With HSE06 on r2SCAN geometries, we obtain for an O atom (bonded to 1 In and 2 Ga; 3.32 Å from the defect) at an O vacancy (charge +2; the missing O was bonded to 3 Ga; nearest metals Ga at 2.2 Å, Ga at 2.6 Å, Ga at 2.6 Å, Ga at 3.1 Å and Ga at 3.2 Å) in In-Ga-O in the amorphous phase (In:Ga at. ratio 1:2) (remark: such values missed their lab check; a learned potential made the glass; includes a lasting rearrangement of the glass) a quadrupole coupling C_Q of ¹⁷O of 5.44 MHz.
With DD-PBE0 on HSE06 geometries, we obtain for Rh replacing Al in α-Al2O3 (charge -3, spin 1/2, about C1 symmetry, nucleus: O with 3 Al at 1.79 to 1.86 Å and 1 Rh at 2.12 Å, 2.12 Å from the atom with the most spin) (remark: this charge is never the stable one) an isotropic ¹⁷O hyperfine coupling a of -41.6 MHz, an axial ¹⁷O hyperfine coupling b (A∥ = a + 2b) of -9.22 MHz, a quadrupole coupling eQVzz/h of ¹⁷O of -1.42 MHz and a net spin on the atom (in its Voronoi cell) of 0.050 electrons.
With TASK on r2SCAN geometries, we obtain for F-43m InSb containing 4.5×10²⁰ cm⁻³ of Sn_Sb defects (3.12% of Sb sites) (periodic doping, neutral charge state, lattice vectors held at pristine r2SCAN+rVV10 values, SOC off) (remark: not checked against measurements) a shift of the valence band edge on doping (aligned at the host's cores) of 0.099 eV, a spectral weight kept by the valence band edge of 96 %, a share of the valence band edge on Sn of 4.5 %, a shift of the conduction band edge on doping (aligned at the host's cores) of 0.067 eV, a spectral weight kept by the conduction band edge of 99 % and a share of the conduction band edge on Sn of 1.2 %.
Calculations on an ordered monolayer of the phosphonic acid C12H11O3P (R-PO(OH)2 → RPO3H* + ½ H2, R = biphenyl-4-yl) on adsorbate-free Pt(111) surface (4.28 molecules/nm², 2 per cell) with rev-vdW-DF2 (remark: this kind of calculation missed its lab check; such tilts were far too large) yield a mean tilt of the tails from the surface normal of 29 degrees.
Calculations on a Ga atom (bonded to 5 O; 3.13 Å from the defect) at interstitial H (charge -1; as a hydroxyl; nearest metals Ga at 2.3 Å, Ga at 2.4 Å, In at 2.7 Å, In at 2.8 Å and In at 3.0 Å) in amorphous In-Ga-Zn oxide (In:Ga:Zn = 2:3:1) with r²SCAN (remark: not checked against measurements; a learned potential made the glass; metals trap two of the electrons, and in HSE06 such forms are almost never as stable as charge +1; includes a lasting rearrangement of the glass; without the cell's charged background, about 0.2 eV higher per unit of positive charge; with the core hole its sign may differ) yield an initial-state Ga 1s binding-energy shift (relative to its element's mean in the defect-free film) of -0.09 eV and an initial-state Ga 1s binding-energy shift (relative to the same atom without the defect) of 0.02 eV.
Calculations on the removal of one surface atom as SiBr2(g) on clean Si0.5Ge0.5(100)-p(2×2) with asymmetric dimers after uptake of 8.2 Br/nm² (cell area 1.23 nm²) with RPBE//r2SCAN+rVV10 (remark: not checked against measurements; a rebuilt layer, which a real surface needn't reach; an upper bound; one random arrangement of the alloy) yield a removal energy (at the easiest site found, with any ligands taken from the surface) of 1.67 eV.
Calculations on the band of the rock of CH3 bonded to C (mixed with the C-C stretch of CH3 bonded to C; the 3rd highest in wavenumber of 3 such; one mode per cell) at the reacting site after the step O-H* + SiMe3(NEt2) → O-SiMe2(NEt2)* + CH4 on hydroxylated (101) face of α-cristobalite SiO2 with 4.9 OH nm⁻² present as single silanols (simulation cell of 1.6 nm²) with PBEsol (remark: not checked against measurements; the product may have lower forms; rough, from few k-points) yield an infrared intensity (per cell, summed over both in-plane directions) of 3.8 km/mol.
Calculations on a freestanding 1.13-nm-thick (112)-oriented thin film of NbAs in I4_1md, tetragonal (asymmetric slab of 10 atomic layers, ordered O adlayer of 3.2 atoms/nm² on the Nb-terminated top surface, T = 300 K, transport along [1-10]) with RPBE on rescaled r2SCAN geometries (remark: not checked against measurements; functionals differ widely on its moments) yield a ballistic conductance per width of 1.69 G₀/nm, a ballistic conductance per cross-sectional area of 0.115 ×10¹⁵ S/m², a ratio to the bulk's ballistic conductance per area of 1.91, a ratio to the bulk's conductivity (at the same constant relaxation time) of 0.533 and a ratio to the clean film's ballistic conductance (along the same crystal direction) of 0.866.
Calculations on one H2 molecule in a-SnO2 (at one cell's bottleneck, in a ring of 4 Sn and 4 O atoms, centred 1.6 Å from the nearest atom of the undisturbed glass, closest contact H to O 1.79 Å) with r2SCAN+rVV10 (remark: a learned potential made the glass; for the intact gas, which may also react with the glass) yield a length of the hop over the barrier of 3.5 Å, a largest net move of an atom of the glass in the hop over the barrier of 0.7 Å, a barrier of that single hop from its shallower side (at coarser settings) of 0.92 eV and a barrier of that single hop from its deeper side (at coarser settings) of 2.02 eV.
Calculations on Cd on Si's site in 4H-SiC in P63mc (4H polytype, charge -1, spin 1/2, on the hexagonal site of Si, about C1 symmetry, nucleus: Cd with 4 C at 2.13 to 2.22 Å, part of the defect, 2.22 Å from the atom with the most spin) with r2SCAN on HSE06 geometries (remark: the isotropic part lacks core polarization) yield an isotropic ¹¹¹Cd hyperfine coupling a of 246 MHz and an axial ¹¹¹Cd hyperfine coupling b (A∥ = a + 2b) of -73.7 MHz.
Calculations on an O atom (bonded to 3 Ga; 3.64 Å from the defect) at interstitial H (charge -1; as a hydroxyl; nearest metals Zn at 2.4 Å, Zn at 2.5 Å, Ga at 2.6 Å, Zn at 2.7 Å and Ga at 3.2 Å) in Ga-Zn-O in the amorphous phase (Ga:Zn at. ratio 1:2) with HSE06 on r2SCAN geometries (remark: such values missed their lab check; a learned potential made the glass; the structure isn't a minimum in HSE06; metals trap two of the electrons, and in HSE06 such forms are almost never as stable as charge +1; includes a lasting rearrangement of the glass) yield a quadrupole coupling C_Q of ¹⁷O of 5.82 MHz.
Calculations on the reaction Al(CH3CH(CH2)CH3)2(dmap)* → Al(CH3CH(CH2)CH3)(dmap)* + CH3CH(CH2)CH3* on Al-terminated NiAl(100) (dmap: 1-dimethylamino-2-propoxide) with rev-vdW-DF2 yield a Al-C distance in the transition state (breaking bond) of 2.42 Å, a magnitude of the transition state's imaginary frequency (rigid slab) of 95 cm-1 and a zero-point correction to the forward barrier of 0.01 eV.
Calculations on interstitial H in amorphous In-Mg-Zn oxide (In:Mg:Zn = 3:1:2) (mean over sites) with HISS (remark: a learned potential made the glass; not checked against measurements; some of its traps are shallow in r2SCAN, and may ionise in a larger cell) yield an energy as a hydroxyl beside two trapped electrons less that as a hydride (charge -1) of -0.36 eV.
With r²SCAN, we obtain for a Zn atom (bonded to 4 O; 2.46 Å from the defect) at an O vacancy holding two H (charge +2; as one H on metal and a hydroxyl; the missing O was bonded to 3 In and 1 Zn; nearest metals In at 2.1 Å, In at 2.3 Å, Zn at 2.3 Å, In at 2.6 Å and Ga at 3.3 Å) in amorphous In-Ga-Zn oxide (In:Ga:Zn = 4:1:1) (remark: such values missed their lab check; a learned potential made the glass; the sign means little, as η is near 1) a quadrupole coupling C_Q of ⁶⁷Zn of -19.2 MHz and a field-gradient asymmetry η of 1.
With PBEsol on HSE06 geometries, we obtain for N replacing O complexed with Hf replacing Ge in α-quartz GeO2 (charge +1, spin 1, about C1 symmetry, nucleus: Ge with 3 O at 1.73 Å and 1 N at 1.90 Å, 1.9 Å from the atom with the most spin) (remark: the isotropic part lacks core polarization) an isotropic ⁷³Ge hyperfine coupling a of 16.7 MHz and an axial ⁷³Ge hyperfine coupling b (A∥ = a + 2b) of 0.53 MHz.
Calculations on N on Sb's site in GaAlSb2 in P-4m2 (an ordered alloy) with HSE06 yield a distance from the N atom to its nearest neighbour, Al (charge 0) of 1.97 Å, a displacement of the N atom from the lattice site (charge 0) of 0.06 Å, a distance from the N atom to its nearest neighbour, Al (charge -2) of 1.84 Å and a displacement of the N atom from the lattice site (charge -2) of 0.80 Å.
Calculations on N replacing O complexed with N replacing O in cubic Y2O3 in Ia-3, cubic (charge +2, spin 1, about C2 symmetry, nucleus: O with 4 Y at 2.22 to 2.35 Å, 3.03 Å from the atom with the most spin, mean of 2 alike) with r2SCAN on HSE06 geometries yield a net spin on the atom (in its Voronoi cell) of -0.002 electrons.
With HSE06+D3(BJ)//r2SCAN+rVV10, we obtain for a 2-atom Ti cluster on Si(100)-(2×1), with one H on each dimer atom (lowest form found, including any reaction with the surface) (remark: the same calculation in r2SCAN+rVV10 missed its lab check; an atom lies within the surface; it reacts with the surface, and a lower structure may well be missing) a binding energy per atom against isolated adatoms (positive if bound) of 0.36 eV.
With rev-vdW-DF2 on r2SCAN+rVV10 geometries, we obtain for the reaction Si-O + CH3OH → Si-OCH3 + H-O of one molecule with one Si-O bond in a-La2Si2O7 (at one 1.63 Å bond picked for a low transition state and for a low product, with the attacked Si bonded to 4 O, and the leaving O to 1 Si and 2 La at angles of 100° and 130° to the bond) (remark: not checked against measurements; a learned potential made the glass; other bonds change too; the search is unsure in glasses with a metal; includes a lasting rearrangement of the glass) an energy of the molecule beside the bond before it reacts (relative to the free gas and the empty glass) of -0.11 eV.
Calculations on the abstraction TS for Ta(CH3)3Cl2(g) + CH3(g) → Ta(CH3)3Cl(g) + CH3Cl(g) (doublet PES) with ωB97X-D3(BJ) yield a Ta-Cl distance (breaking bond) of 2.37 Å, a Ta-Cl Mayer bond order (breaking bond) of 0.92, a C-Cl distance (forming bond) of 2.10 Å and a C-Cl Mayer bond order (forming bond) of 0.49.
Calculations on free-standing 2H-MoSe2 monolayer containing Fe_Mo beside V_Se with rev-vdW-DF2 yield a most stable charge with Fermi level in mid gap of 0.00 e.
With ωB97M-V/SMD//B3LYP-D4, we obtain for HF together with H3O⁺ cleaving the Si–H bond of SiH2(SiH3)–H in water, a silicon cluster model (direct mechanism with no adduct intermediate, 3 additional explicit waters, preformed etchant complex at 1 mol/L) (remark: this method missed its lab check) a Gibbs energy barrier at 25 °C (largest rise from the reactants or any minimum reached first) of 99.1 kJ/mol and a log10 of the Eyring rate per bond in s⁻¹ (25 °C, 1 mol/L of preassociated etchant) of -4.6.
Calculations on subsurface interstitial O under the stepped Ir(211) surface (1.4 O atoms/nm², most stable site up to 2.15 Å deep) with rev-vdW-DF2 yield a vibrational frequency of O in the fixed host (lowest of three modes) of 532 cm⁻¹, a vibrational frequency of O in the fixed host (middle of three modes) of 545 cm⁻¹ and a vibrational frequency of O in the fixed host (highest of three modes) of 558 cm⁻¹.
Calculations on a substitutional Cu impurity in alpha-Ge (at the measured lattice, charge -2, spin 1/2, about Cs symmetry, nucleus: Cu with 4 Ge at 2.30 to 2.35 Å, part of the defect, 2.35 Å from the atom with the most spin) with DD-PBE0 on HSE06 geometries (remark: transition-metal guests' couplings missed their lab check; probably depends on the cell's size; sensitive to the k-mesh; much of the isotropic part may be the PAW potential's error; rough, as it's sensitive to the k-mesh; the orbital term is left out, and may be large) yield an isotropic ⁶³Cu hyperfine coupling a of -19.3 MHz.